GGA-PBEsol predicts that AlNi₆ in R3̄ has a DOS within ~0.2 eV of EF of 1.383 states/eV per atom, a spin polarisation near the Fermi level of -20.98 % and a largest local magnetic moment (spin contribution) of 0.170 μ_B.
r²SCAN predicts that In₂Ni₂Eu in C2/m has a DOS within ~0.2 eV of EF of 1.006 states/eV per atom, a spin polarisation near the Fermi level of 42.82 %, a shear modulus (VRH average) of 28.70 GPa, a VRH-averaged elastic modulus E of 75.89 GPa, a largest local magnetic moment (spin contribution) of 6.802 μ_B and a Poisson's ratio νH in the Hill approximation of 0.322.